DFT results

According to LAK, TiPdGe in P4/nmm, #129 (remark: doubtful: it includes the strain energy of another functional's geometry) has a heat of formation of -0.3 eV atom⁻¹.
When YFeO3 (Pnma) is measured, the longitudinal speed of sound is 6.9 km/s (single crystal) and the transverse speed of sound is 4000 m/s. According to PET-OMat-S (machine-learned potential), YFeO3 in Pm-3m has an aggregate compressional wave velocity V$_P$ of 6.092 km/s, a polycrystalline transverse sound velocity of 3.873 km/s and a θ$_D$^el of 560.2 K.
At the PET-OMat-S (machine-learned potential) level, SnSi$_7$ in P$\bar{4}$m2, #115 shows an average volume per atom of 22 Å³/atom.
According to CHGNet 0.3.0 (machine-learned potential), Mg$_4$TiSnO$_8$ in F$\bar{4}$3m, #216 (+4.5% shear deformation between [110] and [001]) has an E$_{strain}$ of 3.893 meV per atom and a τ of 2.602 GPa.
At the DFT (PBEsol) level, In$_2$GaSb$_3$ in Imm2, #44 shows a wavenumber of the lowest-lying optical phonon at the Brillouin zone centre (negative if imaginary) of 39.79 1/cm.
At the DFT-LDA level, Ga$_2$AlSb$_3$ in Imm2, #44 (+3% axial strain along [100] at fixed cross-section) shows a calculated VBM–CBM gap of 0.0 eV.
At the DFT (PBE) level, La$_5$Co$_4$HgGa$_{15}$ in I4mm, #107 shows a maximum local spin moment of 0.000 Bohr magnetons.
At the DFT (PBE) level, cubic LaAlO3 in Pm-3m (+1.6% biaxial strain in the (001) plane, other dimensions held) shows an E$_{strain}$ of 6.968 meV per atom and a mean in-plane normal stress in the tension-positive convention of 6.636 GPa.
Experiment gives BaTiO3 (Pm-3m) a band gap of 3.41 eV (thermal gap from high-temperature equilibrium conductivity (above 600 C), conductivity minimum vs PO2). At the GW (G0W0@PBEsol) level, cubic BaTiO3 in Pm-3m shows a calculated VBM–CBM gap of 3.1 eV.
At the optB88-vdW level, AgGaSeTe in P4mm, #99 (remark: doubtful: it includes the strain energy of another functional's geometry) shows a heat of formation of 0.1 eV atom⁻¹.
According to vdW-DF-C09, Ru$_7$Co in Pmmm, #47 has a calculated VBM–CBM gap of 0.0 eV.
At the DFT (PBEsol) level, face-centered cubic molybdenum shows a density of states within about 0.2 eV of the Fermi energy of 1.206 states/eV per atom and a Fermi-surface average of v$_F$ of 5.614 10⁵ m/s.
According to MACE-MPA-0 (machine-learned potential), In$_4$GeO$_8$ in C2/m, #12 (remark: without LO-TO splitting) has an ω$_{max}$(Γ) of 671 1/cm.
According to r2SCAN+rVV10, Ti$_4$Ta$_2$CN in P$\bar{3}$m1, #164 (remark: doubtful: it includes the strain energy of another functional's geometry) has a heat of formation of -0.8 eV atom⁻¹.
According to DFT-LDA, Ni4GeSi3 in Pm has a heat of formation of -0.5 eV atom⁻¹.
According to DFT (PBE), ZrMoN$_2$ in R$\bar{3}$m, #166 has a density of states within about 0.2 eV of the Fermi energy of 0.551 states/eV per atom.